Calculated properties

[DFT-r2SCAN] As4 Co3 Cu1 La2 in P-4m2: worst-axis resistivity scaling figure of merit ρ0 × λ = 101 ×10⁻¹⁶ Ω m²
[DFT-r2SCAN] Ga1 Ni1 Sr6 in Amm2: worst-axis resistivity scaling figure of merit ρ0 × λ = 87.2 ×10⁻¹⁶ Ω m²